When an Al/Cu-terminated η2-CuAl(001) slab (axes b < c < a) with adsorbed CH₃ (simulation cell of 1.23 nm² in the surface plane) is calculated with RPBE//rev-vdW-DF2 (remark: not checked against measurements; the surface itself rearranges; at best metastable in rev-vdW-DF2; may be far too high, as forms that rebuild the surface were set aside), the mean adsorption energy (per adsorbate, negative for favorable adsorption) at a surface density of 10.6 nm⁻² is -1.16 eV.
We ran optB88-vdW//rev-vdW-DF2 on an adlayer of cod on Al/Cu-terminated θ-CuAl2(101) (1.88 nm² cell, cod: 1,5-cyclooctadiene) (remark: not checked against measurements; the surface itself rearranges; a forced packing, past saturation) and found that its mean adsorption energy (per adsorbate, negative for favorable adsorption) at a surface density of 3.7 nm⁻² is -0.46 eV.
When CH₃ adlayer on Al-terminated NiAl(100) (simulation cell of 1.0 nm² in the surface plane) is calculated with optB88-vdW//rev-vdW-DF2 (remark: not checked against measurements), the mean adsorption energy (per adsorbate, negative for favorable adsorption) at a surface density of 11.0 nm⁻² is -2.08 eV.
When an adlayer of CH3 on Al-terminated Ni2Al3(10-11) (1.21 nm² cell) is calculated with rev-vdW-DF2 (remark: not checked against measurements; the surface itself rearranges; may be far too high, as forms that rebuild the surface were set aside), the mean adsorption energy (per adsorbate, negative for favorable adsorption) at a surface density of 11.6 nm⁻² is -1.77 eV.